Simulation summary

[transition-state theory on r²SCAN+rVV10] amorphous La2O3, reaction La-O + H2 → La-H + H-O of one molecule with one La-O bond, at one 2.31 Å bond picked as typical, with the attacked La bonded to 5 O, and the leaving O to 4 La at angles of 98°, 103° and 124° to the bond (remark: not checked against measurements; a learned potential made the glass; other bonds change too; the search is unsure in glasses with a metal; the attacked bond doesn't fully break; no tunnelling or back reaction): common logarithm of the rate constant in s⁻¹ at T = 400 °C, given a molecule neighboring the bond = 11.5, log10 of the rate in s⁻¹, normalized per bond, at the equilibrium gas loading for 1 bar and 400 °C = 0.1, common logarithm of the rate constant in s⁻¹ at T = 900 °C, given a molecule neighboring the bond = 11.9, log10 of the rate in s⁻¹, normalized per bond, at the equilibrium gas loading for 1 bar and 900 °C = 2.8
[transition-state theory on r²SCAN+rVV10] Ta₃N₅ with an amorphous structure, reaction Ta-N + CH3OH → Ta-OCH3 + H-N of one molecule with one Ta-N bond, for cleavage of one 1.98 Å bond selected for a low transition-state energy, where the attacked Ta has 5 N neighbors and the departing N has 3 Ta neighbors, with angles of 95° and 159° to the bond at that N (remark: not checked against measurements; a learned potential made the glass; other bonds change too; may be several orders of magnitude too high; the search is unsure in glasses with a metal; includes the molecule's move from another atom, where it may react more easily; the attacked bond doesn't fully break; no tunnelling or back reaction): common logarithm of the rate constant in s⁻¹ at T = 25 °C, given a molecule neighboring the bond = 5.8
[BEEF-vdW + harmonic transition-state theory on rescaled rev-vdW-DF2 geometries and vibrations] nitrogen in-diffusion at Mo(100), 8 N adatoms per cell (10.1 per nm²), the least tightly bound one going from its lowest-energy absorbed state up to 2.15 Å deep to the lowest-energy one 2.15–4.3 Å deep, the rest staying on the surface (remark: not checked against measurements): common logarithm of the first-order rate constant (s⁻¹) at 200 °C = -6.5, common logarithm of the first-order rate constant (s⁻¹) at 300 °C = -3.1, common logarithm of the first-order rate constant (s⁻¹) at 400 °C = -0.8
[rev-vdW-DF2 + harmonic transition-state theory] F diffusing outward at the Ti(0001) surface, F coverage 1.9 nm⁻², lowest-energy subsurface site (depth ≤ 2.15 Å) → lowest-energy adsorption site (remark: not checked against measurements; magnetic, but relaxed without spin): common logarithm of the first-order rate constant (s⁻¹) at 200 °C = 11.0, common logarithm of the first-order rate constant (s⁻¹) at 300 °C = 11.3, common logarithm of the first-order rate constant (s⁻¹) at 400 °C = 11.6